Computed values

crystal	system	functional	d(Ta–O_ligand) [Å]	Ta–O(oxo) bond distance [Å]	shortest tantalum–hydroxide bond length [Å]	longest Ta–O(hydroxide) bond length [Å]	Ta–Ow bond distance [Å]
aqueous [TaO(H2SiO4)(OH)3(H2O)]²⁻	distorted octahedral, singlet, ligand bound by 1 O, protonated at O ×2; ligand, in any protonation state: silicate	B3LYP-D4/C-PCM with no outer waters	2.000	1.790	1.998	2.051	2.459